A C atom (in C7H11HfO2; bonded to H, 2 C and Hf; one of 4 alike) of the adsorbed product of the step O-Hf(MeCp)2(OMe)* + H2O → O-Hf(MeCp)(OH)(OMe)* + MeCpH (earlier: Hf(MeCp)2Me(OMe) binds at O-H and loses Me as CH4) on α-cristobalite SiO2(101) surface with 4.9 single silanol groups per nm² (coverage = 0.61/nm2) was studied in r2SCAN ΔSCF on r2SCAN+rVV10 geometries (remark: not checked against measurements; the product may have lower forms), where its core-level C 1s binding-energy shift (relative to C bonded to H, 2 C and Hf in gaseous Hf(MeCp)2Me(OMe), a mean over 4 such atoms) equals 0.63 eV, its initial-state part of the C 1s shift (relative to C bonded to H, 2 C and Hf in gaseous Hf(MeCp)2Me(OMe), a mean over 4 such atoms) equals 0.99 eV and its final-state (screening) part of the C 1s shift (relative to C bonded to H, 2 C and Hf in gaseous Hf(MeCp)2Me(OMe), a mean over 4 such atoms) equals -0.36 eV.